Computed values

According to PBEsol on HSE06 geometries, the La_Al–Cl_O center in α-Al2O3 in No. 167 (charge 0, spin 1/2, about C1 symmetry, nucleus: Al with 5 O at 1.79 to 1.95 Å and 1 Cl at 2.25 Å, 3.4 Å from the atom with the most spin) (remark: this charge is never the stable one; the isotropic part lacks core polarization) has a ²⁷Al isotropic hyperfine coupling constant of 75.0 MHz and a ²⁷Al dipolar hyperfine coupling b (A∥ = a_iso + 2b) of 0.80 MHz.
According to PBEsol on HSE06 geometries, the O_N–Ge_Al center in AlN (charge +1, spin 1/2, about Cs symmetry, nucleus: Al with 1 O at 1.83 Å and 3 N at 1.86 to 1.89 Å, 3.29 Å from the atom with the most spin, mean of 2 alike) (remark: this charge is never the stable one; the isotropic part lacks core polarization) has a ²⁷Al isotropic hyperfine coupling constant of -3.25 MHz and a ²⁷Al dipolar hyperfine coupling b (A∥ = a_iso + 2b) of 0.78 MHz.